DFT results

Within r2SCAN + SOC, free carriers (electrons) in KYW2O8 (potassium yttrium double tungstate) in C2/c is found to have a (S²σ/τ)_max at T = 300 K of 11 ×10¹⁰ W/(m K² s), a (S²σ/τ)_max at T = 600 K of 18 ×10¹⁰ W/(m K² s) and a (S²σ/τ)_max at T = 900 K of 20 ×10¹⁰ W/(m K² s).
Ge3As2Te6 in R-3m was studied in r2SCAN+rVV10 (remark: has imaginary modes; without LO-TO splitting), where its highest-frequency Γ mode without LO–TO splitting equals 191 cm⁻¹.
Ca3Ga2P4 in C2/c was studied in r2SCAN, where its u_rms(Ca) along a at 298 K equals 0.097 Å, its rms displacement u_rms of Ca along [010] at T = 298 K equals 0.094 Å, its √⟨u_c²⟩ of Ca at 298 K equals 0.132 Å, its u_rms(Ga) along a at 298 K equals 0.089 Å, its rms displacement u_rms of Ga along [010] at T = 298 K equals 0.085 Å and its √⟨u_c²⟩ of Ga at 298 K equals 0.089 Å.
Within r2SCAN, ZnZrNb2O8 in P2 is found to have a 46 component of the elastic stiffness tensor in Voigt notation of -10.2 GPa.
Within r2SCAN, orthorhombic Gd2TiO5 is found to have a mean Gd on-site force constant of 209 N/m, a mean Ti on-site force constant of 480 N/m and a mean O on-site force constant of 191 N/m.
CaPd3In2 in P6_3/mmc was studied in r2SCAN, where its mean Ca on-site force constant equals 72 N/m, its mean Pd on-site force constant equals 83 N/m and its mean In on-site force constant equals 115 N/m.
Within HSE06 + SOC, Sr2GaGeP in P2_1/m is found to have an undoped electrical conductivity over relaxation time along the third principal axis at 300 K of 0.00053 ×10¹⁸ per Ω m s, an undoped electrical conductivity over relaxation time along the third principal axis at 600 K of 0.058 ×10¹⁸ per Ω m s and an undoped electrical conductivity over relaxation time along the third principal axis at 900 K of 0.33 ×10¹⁸ per Ω m s.
LaIrP in I41md was studied in r2SCAN, where its ΔHf equals -1.32 eV per atom.